crystal & symmetry & system & method & remark & result & expt. \\
\hline
Ag3Ni3In2Sb2 & Pmm2 & - & GGA-PBEsol & - & density of states within about 0.2 eV of the Fermi level 0.394 states/eV per atom & - \\
Co2PCl & R3m & at 4 GPa & DFT-LDA & - & density of states within about 0.2 eV of the Fermi level 0.566 states/eV per atom; mean Fermi velocity 2.709 10⁵ m/s; spin polarisation near the Fermi level -37.59 %; largest spin moment on one atom 1.164 μB & - \\
ordered Zr0.5Ti0.5NbN2 & R3m & +2% biaxial strain in the (0001) plane, other dimensions held & optB88-vdW & - & density of states within about 0.2 eV of the Fermi level 0.420 states/eV per atom & - \\
Ti3CN2 & Immm & -2.4% biaxial strain in the (001) plane & GGA-PBE & - & density of states within about 0.2 eV of the Fermi level 0.346 states/eV per atom; energy relative to the unstrained cell 22.17 meV/atom; mean in-plane stress, positive in tension -15.59 GPa & - \\
ordered Ta0.5Nb0.5N & P-6m2 & -1% biaxial strain in the (0001) plane & GGA-PBE & - & density of states within about 0.2 eV of the Fermi level 0.187 states/eV per atom; mean Fermi velocity 4.118 10⁵ m/s; energy relative to the unstrained cell 5.365 meV/atom; mean in-plane stress, positive in tension -7.759 GPa & - \\
Ni & Fm-3m & - & GGA-PBE & - & density of states within about 0.2 eV of the Fermi level 1.696 states/eV per atom; mean Fermi velocity 2.758 10⁵ m/s; spin polarisation near the Fermi level -79.49 %; largest spin moment on one atom 0.627 μB & ordered moment 0.6 μB (fcc, for Ni, 0 K, neutron diffraction) \\
Ag2PbPAs & P4mm & - & r²SCAN+D3(BJ) & doubtful & density of states within about 0.2 eV of the Fermi level 0.397 states/eV per atom & - \\
PtSTe & P3m1 & at 1.5 GPa & DFT-LDA & - & density of states within about 0.2 eV of the Fermi level 0.273 states/eV per atom; mean Fermi velocity 4.764 10⁵ m/s & - \\